Simulation summary

Crystal, Symmetry, System, Theory, Remark, Result
alpha-Al2O3, R-3c, "Ga_Al–Y_Al, charge 0, atom: Y with 6 O at 2.07 to 2.28 Å, part of the defect", HSE06 ΔSCF on r2SCAN geometries, "such values missed their lab check, which had only other elements", core-level Y 3d binding-energy shift (relative to Y on Al's site at charge 0) -0.01 eV
BAs (F-43m) with C on 3.12% of the B sites (1.1×10²¹ cm⁻³), -, "periodic array of neutral dopants, at the undoped r2SCAN lattice, no spin-orbit coupling", HSE06 on r2SCAN geometries, this method missed its lab check, optical effective mass (undoped host with as many electrons in rigid bands) 0.368 m_e; unscreened plasma energy (undoped host with as many electrons in rigid bands) 2.07 eV
OH-terminated α-cristobalite SiO2(101) with 4.9 single Si-OH groups per nm², -, "band of the rock of CH3 bonded to O (2 modes per cell) at the reacting site after the step O-H* + Hf(MeCp)2Me(OMe) → O-Hf(MeCp)Me(OMe)* + MeCpH, A_cell = 1.6 nm²", rev-vdW-DF2, not checked against measurements; the product may have lower forms, "infrared intensity (per cell, field normal to the surface) 3.4 km/mol"
4H-SiC, P6_3mc, "As_Si–F_C, 4H polytype, charge +1, spin 1/2, on the hexagonal site of Si and the quasi-cubic site of C, about C1 symmetry, nucleus: Si with 4 C at 1.88 to 1.90 Å, 2.96 Å from the atom with the most spin", PBEsol on HSE06 geometries, -, net spin on the atom (in its Voronoi cell) 0.026 electrons
bare monoclinic-phase HfO2 (001) substrate, -, "surface Hf atom (bonded to 5 O, and to Cl of the adsorbate; 0.7 Å below the adsorbate-free surface's top heavy atom) beside reacted TaCl5 (split into Cl4Ta (on Hf and O) and Cl (on Hf)), surface coverage 0.95 nm⁻²", r2SCAN ΔSCF on r2SCAN+rVV10 geometries, "its lab check passed, but had no case like this; the surface is metastable, as it has a lower form; other products may be lower; less sure for a transition metal in a compound", core-level Hf 4f7/2 binding-energy shift (relative to the substrate's own line) 0.20 eV; initial-state part of the Hf 4f7/2 shift (relative to the substrate's own line) 0.14 eV; final-state (screening) part of the Hf 4f7/2 shift (relative to the substrate's own line) 0.06 eV
AlN, -, "Li_Al–V_N, charge +1, atom: Li with 3 N at 1.92 to 1.95 Å, part of the defect", PBEsol ΔSCF on r2SCAN geometries, "such values missed their lab check, which had only other elements", core-level Li 1s binding-energy shift (relative to Li on Al's site at charge -2) 1.80 eV
"bilayer WSSe along the AbA BcB → AbA CaC sliding path (bottom layer S-W-Se, top layer Se-W-S, read upward)", -, "out-of-plane pressure of 2 GPa, stacking labeled bottom to top, anions in uppercase", optB86b-vdW, not checked against measurements, lattice constant (fixed at the lone layer's) 3.232 Å; change in the electrostatic potential step (vacuum above minus below) 118.9 mV; switchable 2D polarization (half the magnitude of the change in the vertical dipole per area) 0.526 pC/m; 2D elastic constant C11 of one layer 138.3 N/m; 2D elastic constant C12 of one layer 26.7 N/m
"thermal ALD of ruthenium on (10-15)-oriented ruthenium by successive exposures to [Ru(η⁴-2,3-dimethylbutadiene)(CO)3], O3 and H2", -, "doses: 10 Pa for 2 s then 100 Pa for 10 s then 100 Pa for 10 s, with 5 s purges, dmbd: 2,3-dimethylbutadiene", a mean-field microkinetic model on r2SCAN+rVV10//rev-vdW-DF2 (worse than guessing on published processes), "this model missed its lab check; every site acts as a step edge in the model; the precursor already loosens a ligand as it lands; the model has no sink for the precursor's carbon, so any that stays limits growth; no growth of Ru; that may be false, as this functional puts deposition too far uphill", net Ru growth per cycle (100 °C) 0.00 atoms/nm²
single W adatom on 2 ML pseudomorphic Ag/W(110), -, -, PBEsol, "not checked against measurements; the adatom is metastable, as it's lower once it enters or rearranges the surface; the added element's arrangement is assumed", hopping diffusion barrier in the easiest direction 0.442 eV; barrier for exchange with a surface atom 0.762 eV
clean TiO2 anatase (101), -, "etch step F2(g) → F (on 1 O) + F (on 1 Ti) (F2 breaking its F-F bond), 1.16 nm² slab model", RPBE//r2SCAN+rVV10, not checked against measurements, adsorption energy before reaction (negative if bound) 0.12 eV; reaction energy (from the separated reactants to the product) -1.54 eV
amorphous InGaZnO4 of low density (5.53 g/cm³), -, "In atom (bonded to 6 O; 3.89 Å from the defect) at an O vacancy with one H 2.7 Å away (charge -1; as H on metal; the missing O was bonded to 2 In and 1 Zn; the metals nearest to the vacant site are Zn at 1.7 Å, In at 1.7 Å, In at 2.3 Å, Zn at 3.2 Å and In at 3.3 Å)", r2SCAN, "not checked against measurements; a learned potential made the glass; metals trap two of the electrons, and in HSE06 such forms are almost never as stable as charge +1; without the cell's charged background, about 0.2 eV higher per unit of positive charge; with the core hole its sign may differ", initial-state In 1s binding-energy shift (relative to its element's mean in the defect-free film) -0.45 eV; initial-state In 1s binding-energy shift (relative to the same atom without the defect) -0.05 eV
diamond cubic Si, Fd-3m, "Se on Si's site next to Sn on Si's site, charge +1, spin 1/2, about C3v symmetry, nucleus: Sn with 3 Si at 2.52 Å and 1 Se at 2.71 Å, part of the defect, 4.15 Å from the atom with the most spin", DD-PBE0 on HSE06 geometries, probably depends on the cell's size, net spin on the atom (in its Voronoi cell) 0.057 electrons